An ordered monolayer of the carboxylic acid C12H22O2 (R-COOH → RCOO* + ½ H2, R = undec-10-enyl) on pristine (110) face of NiAl (coverage 3.46 molecules nm⁻², 2 per surface cell) was studied in rev-vdW-DF2 (remark: this kind of calculation missed its lab check), where its height of the monolayer's topmost atom above that of the uncoated surface, excluding hydrogen atoms equals 11.4 Å.
An ordered monolayer of the alkyne C14H26 (R-C≡CH → RCC* + ½ H2, R = dodecyl) on bare Au(111) surface (coverage 3.92 molecules nm⁻², 2 per surface cell) was studied in rev-vdW-DF2 (remark: this kind of calculation missed its lab check; without the herringbone reconstruction), where its height of the monolayer's topmost atom above that of the uncoated surface, excluding hydrogen atoms equals 12.5 Å.
An ordered monolayer of the carboxylic acid C5H10O2 (R-COOH → RCOO* + H*, R = butyl, H* on a surface anion) on clean rutile GeO$_2$(110) slab (coverage 3.74 molecules nm⁻², 2 per surface cell) was studied in rev-vdW-DF2 (remark: this kind of calculation missed its lab check; sensitive to the slab's thickness), where its height of the monolayer's topmost atom above that of the uncoated surface, excluding hydrogen atoms equals 4.8 Å.
Within rev-vdW-DF2, an ordered monolayer of the amine C12H27N (R-NH2 → RNH2*, R = dodecyl) on bare Pt(111) surface (coverage 4.28 molecules nm⁻², 2 per surface cell) (remark: this kind of calculation missed its lab check) is found to have a height of the monolayer's topmost atom above that of the uncoated surface, excluding hydrogen atoms of 13.4 Å.
An ordered monolayer of the aminosilane C22H49NSi (O-H* + R-SiMe2(NMe2) → O-SiMe2R* + HNMe2, R = octadecyl) on hydroxylated rutile SnO2(110), with 4.7 terminal OH and 4.7 bridging OH per nm² (coverage 2.33 molecules nm⁻², 1 per surface cell) was studied in rev-vdW-DF2 (remark: this kind of calculation missed its lab check; sensitive to the slab's thickness), where its height of the monolayer's topmost atom above that of the uncoated surface, excluding hydrogen atoms equals 11.9 Å.
Within rev-vdW-DF2, an ordered monolayer of the carboxylic acid C13H26O2 (R-COOH → RCOO* + H*, R = dodecyl, H* on a surface anion) on pristine (10-10) face of GaN (coverage 4.06 molecules nm⁻², 2 per surface cell) (remark: this kind of calculation missed its lab check) is found to have a height of the monolayer's topmost atom above that of the uncoated surface, excluding hydrogen atoms of 13.5 Å.
An ordered monolayer of the thiol C2H6S (R-SH → RS* + ½ H2, R = ethyl) on bare Rh(111) surface (coverage 4.6 molecules nm⁻², 2 per surface cell) was studied in rev-vdW-DF2 (remark: this kind of calculation missed its lab check), where its height of the monolayer's topmost atom above that of the uncoated surface, excluding hydrogen atoms equals 4.1 Å.
An ordered monolayer of C6H6O (R-OH → RO* + H*, R = phenyl, H* on a surface anion) on clean TiO$_2$ anatase (101) (coverage 5.17 molecules nm⁻², 2 per surface cell) was studied in rev-vdW-DF2 (remark: this kind of calculation missed its lab check), where its height of the monolayer's topmost atom above that of the uncoated surface, excluding hydrogen atoms equals 5.2 Å.
An ordered monolayer of the amine C12H27N (R-NH2 → RNH2*, R = dodecyl) on bare hexagonal La2O3(0001) (3.74 molecules per nm², 2 per cell) was studied in rev-vdW-DF2 (remark: this kind of calculation missed its lab check), where its height of the monolayer's topmost atom above that of the uncoated surface, excluding hydrogen atoms equals 11.5 Å.
Within rev-vdW-DF2, an ordered monolayer of the phosphonic acid C10H6F17O3P (R-PO(OH)2 → RPO3H* + ½ H2, R = 1H,1H,2H,2H-perfluorodecyl) on bare Re(0001) surface (coverage 3.81 molecules nm⁻², 1 per surface cell) (remark: this kind of calculation missed its lab check) is found to have a height of the monolayer's topmost atom above that of the uncoated surface, excluding hydrogen atoms of 15.4 Å.
An ordered monolayer of the aminosilane C15H35NOSi (O-H* + R-SiMe2(NMe2) → O-SiMe2R* + HNMe2, R = 11-hydroxyundecyl) on hydroxyl-covered (0001) plane of α-phase Al$_2$O$_3$ with 15.3 × 10¹⁴ bridging OH groups per cm² (coverage 2.56 molecules nm⁻², 2 per surface cell) was studied in rev-vdW-DF2 (remark: this kind of calculation missed its lab check), where its height of the monolayer's topmost atom above that of the uncoated surface, excluding hydrogen atoms equals 9.8 Å.